Computed values

crystal; symmetry; method; mean Bader charge on vanadium atoms [e]; mean Bader charge on fluorine atoms [e]
vanadium pentafluoride (VF5); Pnma; r²SCAN+rVV10; 2.61; -0.52